First-principles data

rev-vdW-DF2 on r²SCAN+rVV10 geometries gives one Xe atom in glassy SiO2 of low density (single-cell bottleneck in a ring containing 10 silicon and 10 oxygen atoms, center-to-nearest-atom distance 2.04 Å in the pristine glass, closest approach 2.93 Å between Xe and O) (remark: not checked against measurements; the glass is a bond-switching model) an energy barrier for permeation from the gas phase to the highest saddle point on the most favourable path through the glass of 1.52 eV and a diffusion energy barrier ΔE_diff (top of the easiest pathway through the glass, with the lowest-energy site as zero) of 1.83 eV.